Computed values

Q: What does SCAN give for LiGaGe (P63mc) (remark: doubtful)?
A: The average DOS within approximately ±0.2 eV of the Fermi level is 0.065 states/eV per atom.

Q: What does PBEsol give for tungsten diphosphide (Cmc21)?
A: The average DOS within approximately ±0.2 eV of the Fermi level is 0.181 states/eV per atom.

Q: What does PBE give for PtPdGe2 (Pmn21)?
A: The average DOS within approximately ±0.2 eV of the Fermi level is 0.253 states/eV per atom.

Task: estimate the PBE result for the Pd4ZnAl(100) surface (Pmn21) (8.1 Å thick).
Answer: average DOS within approximately ±0.2 eV of the Fermi level 0.377 states/eV per atom